CaSn2F6 [P-1], Ho on Ca's site, in the growth that favours it most by r2SCAN+rVV10 with HSE06 band edges -> formation energy for E_F in the middle of the band gap 0.34 eV
Ag₂O₃ (silver sesquioxide) [Fdd2], Cu interstitial (Cuᵢ), in equilibrium with the phases into which the crystal would decompose by r2SCAN with HSE06 band edges -> formation energy for E_F in the middle of the band gap 0.42 eV
Ga₂Na₈O₇ [P2₁/c], Co substituting for Ga (CoGa), site 4e at 0.19 0.72 0.15, in the growth that favours it most by r2SCAN with HSE06 band edges -> formation energy for E_F in the middle of the band gap 0.09 eV
rhombohedral yttrium oxide fluoride, Gd substituting for Y (GdY), in the growth that favours it most by r2SCAN with HSE06 band edges (remark: further charges may be stable) -> formation energy for E_F in the middle of the band gap 0.03 eV
Ba3Al2F12 [Pnnm], interstitial Al, in the growth that favours it most by r2SCAN with HSE06 band edges -> formation energy for E_F in the middle of the band gap 0.66 eV
RbLaW₂O₈ (rubidium lanthanum tungstate) [C2/m], Rb-on-La antisite (RbLa), in the growth that favours it most by r2SCAN with HSE06 band edges -> formation energy for E_F in the middle of the band gap 1.41 eV
CuLaSe₂ [P2₁/c], Mn substituting for Cu (MnCu), in the growth that favours it most by r2SCAN with HSE06 band edges (remark: further charges may be stable) -> formation energy for E_F in the middle of the band gap 0.96 eV
SrBi₆O₂₀P₄ [P-1], vanadium substituting for Bi, site 2i at 0.33 0.13 0.51, in the growth that favours it most by r2SCAN with HSE06 band edges -> formation energy for E_F in the middle of the band gap 1.09 eV
CaSr₄O₅ [I4/m], Ca interstitial (Caᵢ), in the growth that favours it most by r2SCAN with HSE06 band edges (remark: further charges may be stable) -> formation energy for E_F in the middle of the band gap 2.13 eV
Ti3O3N2 [Cm], S on N's site, site 2a at 0.82 0 0.06, in equilibrium with the phases into which the crystal would decompose by r2SCAN with HSE06 band edges (remark: further charges may be stable) -> formation energy for E_F in the middle of the band gap 0.49 eV
Zr₃Sr₂O₈ [C2/m], Nb substituting for Zr (NbZr), site 4h at 0 0.26 0.5, in the growth that favours it most by r2SCAN with HSE06 band edges (remark: further charges may be stable) -> formation energy for E_F in the middle of the band gap -1.12 eV
TiZrCa₂Si₂O₁₀ [P-1], Nb substituting for Ti (NbTi), in the growth that favours it most by r2SCAN with HSE06 band edges (remark: further charges may be stable) -> formation energy for E_F in the middle of the band gap -1.22 eV
Ca₅BaTe₆ [C2/m], Mn substituting for Ca (MnCa), site 2d at 0 0.5 0.5, in the growth that favours it most by r2SCAN+rVV10 with HSE06 band edges -> formation energy for E_F in the middle of the band gap 0.60 eV
Al₄GaSb₅ [Imm2], Al interstitial (Alᵢ), in the growth that favours it most by r2SCAN+rVV10 with HSE06 band edges (remark: further charges may be stable) -> formation energy for E_F in the middle of the band gap 1.66 eV
ZrLu₂O₅ [Cmcm], Nb substituting for Zr (NbZr), in the growth that favours it most by r2SCAN with HSE06 band edges -> formation energy for E_F in the middle of the band gap -0.58 eV
BaGaF5 [P212121], Pr on Ba's site, in the growth that favours it most by r2SCAN with HSE06 band edges -> formation energy for E_F in the middle of the band gap -0.61 eV